1. SiC [P63/mmc]: SCAN (remark: doubtful: it includes the strain energy of another functional's geometry) E_f 0.55 eV per atom [expt.: SiC (3C, F-43m): formation enthalpy -62.7 kJ/mol (298 K)]
2. Sn₂GeP₄ [P2₁/m, monoclinic]: PBE E_f 0.24 eV per atom
3. ZnGeN2 [P21/c]: WC (remark: doubtful: it includes the strain energy of another functional's geometry) E_f -0.20 eV per atom
4. tetragonal K₂SnBr₆: PET-OMAD-S (machine-learned potential) E_f -1.31 eV per atom [expt.: K2SnBr6 (phase not stated): formation enthalpy -1218 kJ/mol (298 K)]